Simulation summary

Task: estimate the r2SCAN meta-GGA result for manganese monoselenide [P-3m1, No. 164] (+1% biaxial strain in the (0001) plane).
Answer: magnetization M 0.00 μB per atom

Task: estimate the SCAN+rVV10 result for MoFe₂Ni₅ [I4/mmm, No. 139] (remark: doubtful).
Answer: magnetization M 0.72 μB per atom

Q: What does DFT (PBEsol) give for UGeSe [I4/mmm, No. 139]?
A: The magnetization M is 0.60 μB per atom.

Task: estimate the HSE06 hybrid DFT result for Ca₂LuRuO₆ [P4/mmm, No. 123].
Answer: magnetization M 0.29 μB per atom

Task: estimate the MS-B86bl result for vanadium(IV) telluride [R3m, No. 160] (at 0.5 GPa).
Answer: magnetization M 0.33 μB per atom

Q: What does HSE06 hybrid DFT give for CrMnAs₂ [Pmn2₁, No. 31] (+1% biaxial strain in the (100) plane) (remark: doubtful: it relaxed to a cell whose proportions differ from the given one's by over 8%)?
A: The magnetization M is 1.75 μB per atom.

Task: estimate the MGGAC result for BaCuCrF6 [C2].
Answer: magnetization M 0.33 μB per atom

Q: What does PBEsol+SOC give for NaTiSe₂ [C2/c, No. 15]?
A: The magnetization M is 0.25 μB per atom.